Simulation summary

Crystal; Case; Theory; Remark; Result
Ru(acac)2(CO) adsorbed on Ru(10-11); acac: acetylacetonate; rev-vdW-DF2; some starts fell apart, so it may be short-lived; "net charge of the adsorbed species by Bader analysis -1.58 e; ΔΦ (after minus before adsorption) at one adsorbate per 1.59 nm² -0.93 eV; highest harmonic vibrational frequency of the adsorbate 3046 cm⁻¹"
CHCCHC on Cu(111); -; r²SCAN+rVV10//rev-vdW-DF2; the same calculation in rev-vdW-DF2 missed its lab check; ΔEf [CH4(g)/H2(g) reference] 7.73 eV
atomic oxygen adsorbed as a layer on Si-terminated Mo5Si3(110); A = 1.01 nm²; r²SCAN+rVV10//rev-vdW-DF2; "not checked against measurements; the surface itself rearranges; lies above a mixture of thinner and denser layers in rev-vdW-DF2"; "average formation energy per adsorbate with respect to O2 gas, 13.9 adsorbates/nm² -3.46 eV; average formation energy per adsorbate with respect to O2 gas, 15.9 adsorbates/nm² -3.52 eV"
In2O3 in the Ia-3 structure with 3.12% substitution of In by Ge (9.5×10²⁰ cm⁻³); neutral dopant in a periodic supercell, site coordinated by 6 O, undoped r2SCAN lattice parameters, site symmetry -3, without SOC; LAK on r²SCAN geometries; "not checked against measurements; another form is close in energy, and other methods may prefer it"; "shift of the valence band maximum on doping, referenced to the host atomic cores -0.012 eV; fraction of spectral weight preserved at the valence band edge 92 %; atom-projected weight of Ge at the valence band edge EV 0.0 %; dopant-induced CB edge shift (host-core reference) -0.108 eV; spectral weight retained by the conduction band edge 98 %; Ge contribution to the conduction band minimum 2.3 %"